compound & functional & remark & result \\
\hline
TiF$_4$(ads) + AlI$_3$(ads) → AlFI$_3$(ads) + TiF$_3$(ads) on Al-terminated γ-TiAl(110) & rev-vdW-DF2 & a reactant or product has no intact minimum & titanium-fluorine distance in the activated complex (bond being broken) 2.63 Å; r(F···Al) of the newly forming bond in the transition structure 2.33 Å; ν$_{imag}$ of the transition state (magnitude, slab frozen) 74 1/cm; net Bader charge of the adsorbate at the transition state -2.95 e \\
the reaction TiF2* + H* → TiF* + HF* on Si-terminated C54-TiSi2(111) & rev-vdW-DF2 & the saddle is only one stage's, and another may be higher; DFT didn't follow the whole path & titanium-fluorine distance in the activated complex (bond being broken) 2.06 Å; r(F···H) of the newly forming bond in the transition structure 1.19 Å; ν$_{imag}$ of the transition state (magnitude, slab frozen) 1010 1/cm; net Bader charge of the adsorbate at the transition state 0.49 e; ΔE$_{ZPE}$‡ for the forward reaction -0.08 eV \\
surface reaction Ti(HF)(NH)F$_3$_ads → Ti(NH)F$_3$_ads + HF_ads at the N/Ti-terminated (100) surface of TiN & rev-vdW-DF2 & freeing the products takes more than this barrier; a reactant or product has no intact minimum & titanium-fluorine distance in the activated complex (bond being broken) 3.49 Å; ν$_{imag}$ of the transition state (magnitude, slab frozen) 39 1/cm; net Bader charge of the adsorbate at the transition state -1.17 e; ΔE$_{ZPE}$‡ for the forward reaction 0.00 eV \\